Calculated properties

Within rev-vdW-DF2, the AbbA CbbC-stacked GaSe-type In$_2$SeTe bilayer, upper layer Te-In-In-Se and lower layer Se-In-In-Te from the bottom (stacking written from the bottom layer up, anion sites capitalized) (remark: not checked against measurements; sensitive to the choice of valence shells) is found to have an energy relative to AbbA BaaB stacking of 2.90 meV per unit cell and an interlayer spacing between the facing atomic planes of 3.241 Å.